Computed values

crystal, space group, system, theory, BEEF-vdW-computed energy of adsorption for CO [eV]
full-Heusler SnNi2Sc, -, (1 1 0) facet, "BEEF-vdW, on RPBE's structures", -1.63
V3Ta2Ge, #194, "(11-20) facet, slab: large", "BEEF-vdW, on RPBE's structures", -2.62
AlZr2C MAX phase, #194, (0001) facet, "BEEF-vdW, on RPBE's structures", -2.78
AlB2-type titanium diboride, -, "(0001) facet, slab: large", "BEEF-vdW, on RPBE's structures", -3.03
Hf3FeGe3, C2/m, (001) surface, "BEEF-vdW, on RPBE's structures", -1.59
MnP-type PtGe, Pnma, (011) surface, "BEEF-vdW, on RPBE's structures", -0.47